Computed values

intermetallic Zr$_{8}$Co$_{2}$IrPt [#90] (2 + 2 superlattice) was studied in PET-OMat-S (machine-learned potential), where its volume equals 20 Å³/atom.